amorphous InGaZnO4, In atom (bonded to 6 O at 2.03 to 2.26 Å), defect-free, quenched sample 5 by LAK on r²SCAN geometries (remark: such values missed their lab check, which had only other elements; a learned potential made the glass) => C_Q(¹¹⁵In) -205 MHz